Computed values

Formula; Space group; System; Functional; Result
trigonal BaK2MnO8V2; No. 164; neutral O-site vacancy (v(O)) (5-fold site), 28-atom cell; PBEsol; "net spin moment of the cell 10 μB; largest spin moment on one atom 4.103 μB"
orthorhombic CoNiSi2Ti2; No. 26; (010) slab, 6.9 Å film; PBEsol; work function 3.92 eV
Y8Si5As; I-4; neutral Y vacancy (site 2 of 2), 28-atom cell; HSE03; density of states within about 0.4 eV of the Fermi level 0.297 states/eV per atom
cubic Mo7Nb9; No. 221; Pb incorporated on the Mo sublattice (Pb(Mo)) (site 2 of 3), 1 in 14; HSE06; substitution energy 0.92 eV